{"compound": "pseudomorphic Os on monolayer WS2", "method": "DFT (PBEsol)", "remark": "the same calculation in r2SCAN+rVV10 missed its lab check on wetting", "wetting energy per atom for monolayer 1 (relative to unstrained bulk metal, negative if wetting is favorable) [eV]": 3.98, "layer-resolved formation energy per atom, ML 2, relative to unstrained bulk metal [eV]": 0.49, "layer-resolved formation energy per atom, ML 3, relative to unstrained bulk metal [eV]": 0.85, "first-monolayer wetting energy per unit area relative to the bulk metal (negative = wetting) [J/m^2]": 7.44, "monolayer binding energy per adatom, relative to atoms in vacuum, for the first ML (> 0 if bound) [eV]": 5.48}
{"compound": "pseudomorphic Os overlayer on Au(110)", "method": "rev-vdW-DF2", "remark": "the same calculation in r2SCAN+rVV10 missed its lab check on wetting; includes a change of the substrate itself", "wetting energy per atom for monolayer 1 (relative to unstrained bulk metal, negative if wetting is favorable) [eV]": 3.08, "layer-resolved formation energy per atom, ML 2, relative to unstrained bulk metal [eV]": -0.01, "first-monolayer wetting energy per unit area relative to the bulk metal (negative = wetting) [J/m^2]": 4.09, "monolayer binding energy per adatom, relative to atoms in vacuum, for the first ML (> 0 if bound) [eV]": 5.63, "energy of the substrate-capped first monolayer relative to the uncapped overlayer, per film atom [eV]": -0.66}
{"compound": "pseudomorphic Mg on bare TaC(100)", "method": "RPBE", "remark": "the same calculation in r2SCAN+rVV10 missed its lab check on wetting", "wetting energy per atom for monolayer 1 (relative to unstrained bulk metal, negative if wetting is favorable) [eV]": -0.08, "layer-resolved formation energy per atom, ML 2, relative to unstrained bulk metal [eV]": -0.02, "layer-resolved formation energy per atom, ML 3, relative to unstrained bulk metal [eV]": 0.04, "first-monolayer wetting energy per unit area relative to the bulk metal (negative = wetting) [J/m^2]": -0.12, "monolayer binding energy per adatom, relative to atoms in vacuum, for the first ML (> 0 if bound) [eV]": 1.41}
{"compound": "pseudomorphic W on monolayer MoS2", "method": "r2SCAN+rVV10", "remark": "this method missed its lab check on wetting", "wetting energy per atom for monolayer 1 (relative to unstrained bulk metal, negative if wetting is favorable) [eV]": 3.37, "layer-resolved formation energy per atom, ML 2, relative to unstrained bulk metal [eV]": -0.06, "layer-resolved formation energy per atom, ML 3, relative to unstrained bulk metal [eV]": 0.95, "first-monolayer wetting energy per unit area relative to the bulk metal (negative = wetting) [J/m^2]": 6.20, "monolayer binding energy per adatom, relative to atoms in vacuum, for the first ML (> 0 if bound) [eV]": 4.98}
{"compound": "pseudomorphic Co overlayer on Al(110)", "method": "r2SCAN+rVV10", "remark": "this method missed its lab check on wetting; includes a change of the substrate itself; a form with a torn or sheared substrate is lower; the reference is hcp Co, though this method puts fcc lower", "wetting energy per atom for monolayer 1 (relative to unstrained bulk metal, negative if wetting is favorable) [eV]": 0.34, "layer-resolved formation energy per atom, ML 2, relative to unstrained bulk metal [eV]": 0.54, "first-monolayer wetting energy per unit area relative to the bulk metal (negative = wetting) [J/m^2]": 0.48}
{"compound": "pseudomorphic Au overlayer on Ru(0001)", "method": "RPBE", "remark": "the same calculation in r2SCAN+rVV10 missed its lab check on wetting", "wetting energy per atom for monolayer 1 (relative to unstrained bulk metal, negative if wetting is favorable) [eV]": -0.39, "layer-resolved formation energy per atom, ML 2, relative to unstrained bulk metal [eV]": 0.04, "first-monolayer wetting energy per unit area relative to the bulk metal (negative = wetting) [J/m^2]": -0.98, "monolayer binding energy per adatom, relative to atoms in vacuum, for the first ML (> 0 if bound) [eV]": 2.85, "energy of the substrate-capped first monolayer relative to the uncapped overlayer, per film atom [eV]": 1.44}
{"compound": "pseudomorphic V overlayer on Pt(100)", "method": "r2SCAN+rVV10", "remark": "this method missed its lab check on wetting", "wetting energy per atom for monolayer 1 (relative to unstrained bulk metal, negative if wetting is favorable) [eV]": -0.56, "layer-resolved formation energy per atom, ML 2, relative to unstrained bulk metal [eV]": -0.04, "layer-resolved formation energy per atom, ML 3, relative to unstrained bulk metal [eV]": 0.19, "first-monolayer wetting energy per unit area relative to the bulk metal (negative = wetting) [J/m^2]": -1.16, "monolayer binding energy per adatom, relative to atoms in vacuum, for the first ML (> 0 if bound) [eV]": 5.47}
{"compound": "pseudomorphic Rh overlayer on Ti(0001)", "method": "DFT (PBEsol)", "remark": "the same calculation in r2SCAN+rVV10 missed its lab check on wetting; the slab's magnetism may be an artefact", "wetting energy per atom for monolayer 1 (relative to unstrained bulk metal, negative if wetting is favorable) [eV]": -0.97, "layer-resolved formation energy per atom, ML 2, relative to unstrained bulk metal [eV]": 0.91, "layer-resolved formation energy per atom, ML 3, relative to unstrained bulk metal [eV]": 0.20, "first-monolayer wetting energy per unit area relative to the bulk metal (negative = wetting) [J/m^2]": -2.13, "monolayer binding energy per adatom, relative to atoms in vacuum, for the first ML (> 0 if bound) [eV]": 7.64, "energy of the substrate-capped first monolayer relative to the uncapped overlayer, per film atom [eV]": 0.12}
{"compound": "pseudomorphic Ag on Ta(100)", "method": "DFT (PBEsol)", "remark": "the same calculation in r2SCAN+rVV10 missed its lab check on wetting", "wetting energy per atom for monolayer 1 (relative to unstrained bulk metal, negative if wetting is favorable) [eV]": -0.50, "layer-resolved formation energy per atom, ML 2, relative to unstrained bulk metal [eV]": -0.17, "layer-resolved formation energy per atom, ML 3, relative to unstrained bulk metal [eV]": 0.07, "first-monolayer wetting energy per unit area relative to the bulk metal (negative = wetting) [J/m^2]": -0.74, "monolayer binding energy per adatom, relative to atoms in vacuum, for the first ML (> 0 if bound) [eV]": 3.58, "energy of the substrate-capped first monolayer relative to the uncapped overlayer, per film atom [eV]": 2.23}
{"compound": "pseudomorphic Au overlayer on Rh(110)", "method": "DFT (PBEsol)", "remark": "the same calculation in r2SCAN+rVV10 missed its lab check on wetting", "wetting energy per atom for monolayer 1 (relative to unstrained bulk metal, negative if wetting is favorable) [eV]": -0.59, "layer-resolved formation energy per atom, ML 2, relative to unstrained bulk metal [eV]": -0.01, "layer-resolved formation energy per atom, ML 3, relative to unstrained bulk metal [eV]": 0.03, "first-monolayer wetting energy per unit area relative to the bulk metal (negative = wetting) [J/m^2]": -0.93, "monolayer binding energy per adatom, relative to atoms in vacuum, for the first ML (> 0 if bound) [eV]": 4.32, "energy of the substrate-capped first monolayer relative to the uncapped overlayer, per film atom [eV]": 1.11}
{"compound": "pseudomorphic V overlayer on Al(100)", "method": "r2SCAN+rVV10", "remark": "this method missed its lab check on wetting", "wetting energy per atom for monolayer 1 (relative to unstrained bulk metal, negative if wetting is favorable) [eV]": 0.78, "layer-resolved formation energy per atom, ML 2, relative to unstrained bulk metal [eV]": 0.03, "layer-resolved formation energy per atom, ML 3, relative to unstrained bulk metal [eV]": 0.08, "first-monolayer wetting energy per unit area relative to the bulk metal (negative = wetting) [J/m^2]": 1.57, "monolayer binding energy per adatom, relative to atoms in vacuum, for the first ML (> 0 if bound) [eV]": 4.13, "energy of the substrate-capped first monolayer relative to the uncapped overlayer, per film atom [eV]": -1.01}
{"compound": "pseudomorphic Pt on monolayer MoS2", "method": "r2SCAN+rVV10", "remark": "this method missed its lab check on wetting", "wetting energy per atom for monolayer 1 (relative to unstrained bulk metal, negative if wetting is favorable) [eV]": 1.94, "layer-resolved formation energy per atom, ML 2, relative to unstrained bulk metal [eV]": 0.36, "layer-resolved formation energy per atom, ML 3, relative to unstrained bulk metal [eV]": 0.20, "first-monolayer wetting energy per unit area relative to the bulk metal (negative = wetting) [J/m^2]": 3.56, "monolayer binding energy per adatom, relative to atoms in vacuum, for the first ML (> 0 if bound) [eV]": 4.17}
{"compound": "niobium film strained to the in-plane lattice constant of bare TaC(100)", "method": "r2SCAN+rVV10", "remark": "this method missed its lab check on wetting", "wetting energy per atom for monolayer 1 (relative to unstrained bulk metal, negative if wetting is favorable) [eV]": 0.50, "first-monolayer wetting energy per unit area relative to the bulk metal (negative = wetting) [J/m^2]": 0.80, "monolayer binding energy per adatom, relative to atoms in vacuum, for the first ML (> 0 if bound) [eV]": 6.26}
{"compound": "pseudomorphic Au on Ta(100)", "method": "r2SCAN+rVV10", "remark": "this method missed its lab check on wetting", "wetting energy per atom for monolayer 1 (relative to unstrained bulk metal, negative if wetting is favorable) [eV]": -1.08, "layer-resolved formation energy per atom, ML 2, relative to unstrained bulk metal [eV]": -0.26, "layer-resolved formation energy per atom, ML 3, relative to unstrained bulk metal [eV]": 0.08, "first-monolayer wetting energy per unit area relative to the bulk metal (negative = wetting) [J/m^2]": -1.60, "monolayer binding energy per adatom, relative to atoms in vacuum, for the first ML (> 0 if bound) [eV]": 4.90, "energy of the substrate-capped first monolayer relative to the uncapped overlayer, per film atom [eV]": 1.87}
{"compound": "pseudomorphic Pd on bare c-TaN(100)", "method": "RPBE", "remark": "the same calculation in r2SCAN+rVV10 missed its lab check on wetting; this method wrongly makes the bulk metal magnetic; depends on the slab's thickness, as the crystal is unstable; includes a change of the substrate itself; a soft, vacancy-free slab, unlike the real crystal; the slab's layers can slide, which moves energies by 0.2 eV", "wetting energy per atom for monolayer 1 (relative to unstrained bulk metal, negative if wetting is favorable) [eV]": -0.08, "first-monolayer wetting energy per unit area relative to the bulk metal (negative = wetting) [J/m^2]": -0.12}
{"compound": "pseudomorphic W overlayer on Re(0001)", "method": "r2SCAN+rVV10", "remark": "this method missed its lab check on wetting", "wetting energy per atom for monolayer 1 (relative to unstrained bulk metal, negative if wetting is favorable) [eV]": 0.50, "layer-resolved formation energy per atom, ML 2, relative to unstrained bulk metal [eV]": 0.41, "layer-resolved formation energy per atom, ML 3, relative to unstrained bulk metal [eV]": 0.46, "first-monolayer wetting energy per unit area relative to the bulk metal (negative = wetting) [J/m^2]": 1.22, "monolayer binding energy per adatom, relative to atoms in vacuum, for the first ML (> 0 if bound) [eV]": 7.85, "energy of the substrate-capped first monolayer relative to the uncapped overlayer, per film atom [eV]": 0.20}
{"compound": "pseudomorphic Os on Ir(100)", "method": "rev-vdW-DF2", "remark": "the same calculation in r2SCAN+rVV10 missed its lab check on wetting", "wetting energy per atom for monolayer 1 (relative to unstrained bulk metal, negative if wetting is favorable) [eV]": 0.55, "layer-resolved formation energy per atom, ML 2, relative to unstrained bulk metal [eV]": 0.01, "layer-resolved formation energy per atom, ML 3, relative to unstrained bulk metal [eV]": 0.17, "first-monolayer wetting energy per unit area relative to the bulk metal (negative = wetting) [J/m^2]": 1.18, "monolayer binding energy per adatom, relative to atoms in vacuum, for the first ML (> 0 if bound) [eV]": 8.17, "energy of the substrate-capped first monolayer relative to the uncapped overlayer, per film atom [eV]": -0.63}
{"compound": "pseudomorphic Nb overlayer on Al(100)", "method": "rev-vdW-DF2", "remark": "the same calculation in r2SCAN+rVV10 missed its lab check on wetting", "wetting energy per atom for monolayer 1 (relative to unstrained bulk metal, negative if wetting is favorable) [eV]": 0.60, "layer-resolved formation energy per atom, ML 2, relative to unstrained bulk metal [eV]": 0.10, "layer-resolved formation energy per atom, ML 3, relative to unstrained bulk metal [eV]": 0.16, "first-monolayer wetting energy per unit area relative to the bulk metal (negative = wetting) [J/m^2]": 1.17, "energy of the substrate-capped first monolayer relative to the uncapped overlayer, per film atom [eV]": -0.92}
{"compound": "pseudomorphic Pt overlayer on Au(110)", "method": "rev-vdW-DF2", "remark": "the same calculation in r2SCAN+rVV10 missed its lab check on wetting", "wetting energy per atom for monolayer 1 (relative to unstrained bulk metal, negative if wetting is favorable) [eV]": 0.72, "first-monolayer wetting energy per unit area relative to the bulk metal (negative = wetting) [J/m^2]": 0.95, "energy of the substrate-capped first monolayer relative to the uncapped overlayer, per film atom [eV]": -0.40}
{"compound": "gold film strained to the in-plane lattice constant of bare MgO(100)", "method": "rev-vdW-DF2", "remark": "the same calculation in r2SCAN+rVV10 missed its lab check on wetting", "wetting energy per atom for monolayer 1 (relative to unstrained bulk metal, negative if wetting is favorable) [eV]": 0.92, "layer-resolved formation energy per atom, ML 2, relative to unstrained bulk metal [eV]": 0.02, "layer-resolved formation energy per atom, ML 3, relative to unstrained bulk metal [eV]": -0.03, "first-monolayer wetting energy per unit area relative to the bulk metal (negative = wetting) [J/m^2]": 1.68, "monolayer binding energy per adatom, relative to atoms in vacuum, for the first ML (> 0 if bound) [eV]": 2.45}
{"compound": "magnesium film strained to the in-plane lattice constant of bare TiC(100)", "method": "DFT (PBEsol)", "remark": "the same calculation in r2SCAN+rVV10 missed its lab check on wetting", "wetting energy per atom for monolayer 1 (relative to unstrained bulk metal, negative if wetting is favorable) [eV]": -0.48, "layer-resolved formation energy per atom, ML 2, relative to unstrained bulk metal [eV]": 0.06, "layer-resolved formation energy per atom, ML 3, relative to unstrained bulk metal [eV]": 0.04, "first-monolayer wetting energy per unit area relative to the bulk metal (negative = wetting) [J/m^2]": -0.83, "monolayer binding energy per adatom, relative to atoms in vacuum, for the first ML (> 0 if bound) [eV]": 2.20}
{"compound": "pseudomorphic Os overlayer on Cu(111)", "method": "DFT (PBEsol)", "remark": "the same calculation in r2SCAN+rVV10 missed its lab check on wetting", "wetting energy per atom for monolayer 1 (relative to unstrained bulk metal, negative if wetting is favorable) [eV]": 1.13, "layer-resolved formation energy per atom, ML 2, relative to unstrained bulk metal [eV]": 0.63, "layer-resolved formation energy per atom, ML 3, relative to unstrained bulk metal [eV]": 0.72, "first-monolayer wetting energy per unit area relative to the bulk metal (negative = wetting) [J/m^2]": 3.28, "monolayer binding energy per adatom, relative to atoms in vacuum, for the first ML (> 0 if bound) [eV]": 8.33, "energy of the substrate-capped first monolayer relative to the uncapped overlayer, per film atom [eV]": 0.02}
{"compound": "pseudomorphic Pd overlayer on Rh(111)", "method": "DFT (PBEsol)", "remark": "the same calculation in r2SCAN+rVV10 missed its lab check on wetting", "wetting energy per atom for monolayer 1 (relative to unstrained bulk metal, negative if wetting is favorable) [eV]": -0.27, "layer-resolved formation energy per atom, ML 2, relative to unstrained bulk metal [eV]": 0.00, "layer-resolved formation energy per atom, ML 3, relative to unstrained bulk metal [eV]": 0.04, "first-monolayer wetting energy per unit area relative to the bulk metal (negative = wetting) [J/m^2]": -0.69, "monolayer binding energy per adatom, relative to atoms in vacuum, for the first ML (> 0 if bound) [eV]": 4.71, "energy of the substrate-capped first monolayer relative to the uncapped overlayer, per film atom [eV]": 0.48}
{"compound": "pseudomorphic Ni on Al(100)", "method": "r2SCAN+rVV10", "remark": "this method missed its lab check on wetting", "wetting energy per atom for monolayer 1 (relative to unstrained bulk metal, negative if wetting is favorable) [eV]": -0.08, "layer-resolved formation energy per atom, ML 2, relative to unstrained bulk metal [eV]": 0.44, "layer-resolved formation energy per atom, ML 3, relative to unstrained bulk metal [eV]": 0.02, "first-monolayer wetting energy per unit area relative to the bulk metal (negative = wetting) [J/m^2]": -0.15, "monolayer binding energy per adatom, relative to atoms in vacuum, for the first ML (> 0 if bound) [eV]": 4.93, "energy of the substrate-capped first monolayer relative to the uncapped overlayer, per film atom [eV]": -1.01}
{"compound": "pseudomorphic Zn overlayer on Ru(0001)", "method": "DFT (PBEsol)", "remark": "the same calculation in r2SCAN+rVV10 missed its lab check on wetting", "wetting energy per atom for monolayer 1 (relative to unstrained bulk metal, negative if wetting is favorable) [eV]": -0.80, "layer-resolved formation energy per atom, ML 2, relative to unstrained bulk metal [eV]": -0.12, "layer-resolved formation energy per atom, ML 3, relative to unstrained bulk metal [eV]": -0.05, "first-monolayer wetting energy per unit area relative to the bulk metal (negative = wetting) [J/m^2]": -2.05, "monolayer binding energy per adatom, relative to atoms in vacuum, for the first ML (> 0 if bound) [eV]": 2.39, "energy of the substrate-capped first monolayer relative to the uncapped overlayer, per film atom [eV]": 1.01}
{"compound": "pseudomorphic Rh overlayer on Zr(0001)", "method": "DFT (PBEsol)", "remark": "the same calculation in r2SCAN+rVV10 missed its lab check on wetting", "wetting energy per atom for monolayer 1 (relative to unstrained bulk metal, negative if wetting is favorable) [eV]": -0.58, "layer-resolved formation energy per atom, ML 2, relative to unstrained bulk metal [eV]": 1.51, "layer-resolved formation energy per atom, ML 3, relative to unstrained bulk metal [eV]": 0.49, "first-monolayer wetting energy per unit area relative to the bulk metal (negative = wetting) [J/m^2]": -1.05, "monolayer binding energy per adatom, relative to atoms in vacuum, for the first ML (> 0 if bound) [eV]": 7.25, "energy of the substrate-capped first monolayer relative to the uncapped overlayer, per film atom [eV]": -0.23}
{"compound": "pseudomorphic Nb on W(110)", "method": "RPBE", "remark": "the same calculation in r2SCAN+rVV10 missed its lab check on wetting", "wetting energy per atom for monolayer 1 (relative to unstrained bulk metal, negative if wetting is favorable) [eV]": -0.54, "layer-resolved formation energy per atom, ML 2, relative to unstrained bulk metal [eV]": -0.07, "layer-resolved formation energy per atom, ML 3, relative to unstrained bulk metal [eV]": 0.04, "first-monolayer wetting energy per unit area relative to the bulk metal (negative = wetting) [J/m^2]": -1.20, "monolayer binding energy per adatom, relative to atoms in vacuum, for the first ML (> 0 if bound) [eV]": 6.93, "energy of the substrate-capped first monolayer relative to the uncapped overlayer, per film atom [eV]": 0.35}
{"compound": "pseudomorphic W overlayer on Al(100)", "method": "DFT (PBEsol)", "remark": "the same calculation in r2SCAN+rVV10 missed its lab check on wetting", "wetting energy per atom for monolayer 1 (relative to unstrained bulk metal, negative if wetting is favorable) [eV]": 1.57, "layer-resolved formation energy per atom, ML 2, relative to unstrained bulk metal [eV]": 0.59, "layer-resolved formation energy per atom, ML 3, relative to unstrained bulk metal [eV]": 0.47, "first-monolayer wetting energy per unit area relative to the bulk metal (negative = wetting) [J/m^2]": 3.12, "monolayer binding energy per adatom, relative to atoms in vacuum, for the first ML (> 0 if bound) [eV]": 7.58, "energy of the substrate-capped first monolayer relative to the uncapped overlayer, per film atom [eV]": -1.04}
{"compound": "pseudomorphic Ru on bare TiN(100)", "method": "rev-vdW-DF2", "remark": "the same calculation in r2SCAN+rVV10 missed its lab check on wetting", "wetting energy per atom for monolayer 1 (relative to unstrained bulk metal, negative if wetting is favorable) [eV]": 1.62, "layer-resolved formation energy per atom, ML 2, relative to unstrained bulk metal [eV]": 0.07, "layer-resolved formation energy per atom, ML 3, relative to unstrained bulk metal [eV]": 0.54, "first-monolayer wetting energy per unit area relative to the bulk metal (negative = wetting) [J/m^2]": 2.90, "monolayer binding energy per adatom, relative to atoms in vacuum, for the first ML (> 0 if bound) [eV]": 5.54}
{"compound": "pseudomorphic Cu overlayer on Ni(100)", "method": "RPBE", "remark": "the same calculation in r2SCAN+rVV10 missed its lab check on wetting", "wetting energy per atom for monolayer 1 (relative to unstrained bulk metal, negative if wetting is favorable) [eV]": -0.23, "layer-resolved formation energy per atom, ML 2, relative to unstrained bulk metal [eV]": 0.01, "layer-resolved formation energy per atom, ML 3, relative to unstrained bulk metal [eV]": 0.00, "first-monolayer wetting energy per unit area relative to the bulk metal (negative = wetting) [J/m^2]": -0.58, "monolayer binding energy per adatom, relative to atoms in vacuum, for the first ML (> 0 if bound) [eV]": 3.27, "energy of the substrate-capped first monolayer relative to the uncapped overlayer, per film atom [eV]": 0.40}
{"compound": "pseudomorphic Fe on monolayer h-BN", "method": "DFT (PBEsol)", "remark": "the same calculation in r2SCAN+rVV10 missed its lab check on wetting", "wetting energy per atom for monolayer 1 (relative to unstrained bulk metal, negative if wetting is favorable) [eV]": 1.63, "layer-resolved formation energy per atom, ML 2, relative to unstrained bulk metal [eV]": -0.01, "layer-resolved formation energy per atom, ML 3, relative to unstrained bulk metal [eV]": 0.12, "first-monolayer wetting energy per unit area relative to the bulk metal (negative = wetting) [J/m^2]": 4.81, "monolayer binding energy per adatom, relative to atoms in vacuum, for the first ML (> 0 if bound) [eV]": 4.03}
{"compound": "pseudomorphic Re overlayer on Mo(100)", "method": "r2SCAN+rVV10", "remark": "this method missed its lab check on wetting; the slab's magnetism may be an artefact", "wetting energy per atom for monolayer 1 (relative to unstrained bulk metal, negative if wetting is favorable) [eV]": 0.10, "layer-resolved formation energy per atom, ML 2, relative to unstrained bulk metal [eV]": 0.20, "layer-resolved formation energy per atom, ML 3, relative to unstrained bulk metal [eV]": 0.29, "first-monolayer wetting energy per unit area relative to the bulk metal (negative = wetting) [J/m^2]": 0.16, "monolayer binding energy per adatom, relative to atoms in vacuum, for the first ML (> 0 if bound) [eV]": 7.86, "energy of the substrate-capped first monolayer relative to the uncapped overlayer, per film atom [eV]": -0.14}